DFT results

According to r2SCAN+SOC, Nb4VCrC2N4 (Cm) (+1.5% biaxial strain in the (100) plane) has a density of states within about 0.4 eV of the Fermi level of 0.378 states/eV per atom, an energy relative to the unstrained cell of 9.681 meV/atom and a mean in-plane stress, positive in tension of 9.983 GPa.

At the LAK level, Mn (Pm-3n) shows a density of states within about 0.4 eV of the Fermi level of 1.508 states/eV per atom.

At the DFT (LDA) level, YSc₃Ge₄ (yttrium scandium germanide) (Cm) shows a density of states within about 0.4 eV of the Fermi level of 0.538 states/eV per atom.

According to DFT (LDA), TiPbS₂Se₂ (P3m1) has a density of states within about 0.4 eV of the Fermi level of 0.495 states/eV per atom.